- amorphous HfAl2O5, reaction Al-O + H2O → Al-OH + H-O of one molecule with one Al-O bond, at one 1.71 Å bond picked for a low transition state, with the attacked Al bonded to 4 O, and the leaving O to 2 Al and 1 Hf at angles of 123° and 128° to the bond, before the molecule comes: r2SCAN+rVV10 (remark: a learned potential made the glass) partial charge of the attacked aluminum from Bader analysis 2.48 e, Bader charge q(O) of the leaving atom -1.59 e
- AlN with an amorphous structure, reaction Al-N + HBr → Al-Br + H-N of one molecule with one Al-N bond, at one 1.84 Å bond picked for a low transition state and for a low product, with the attacked Al bonded to 4 N, and the leaving N to 3 Al at angles of 104° and 120° to the bond, before the molecule comes: r2SCAN+rVV10 (remark: a learned potential made the glass) partial charge of the attacked aluminum from Bader analysis 2.41 e, Bader charge q(N) of the leaving atom -2.33 e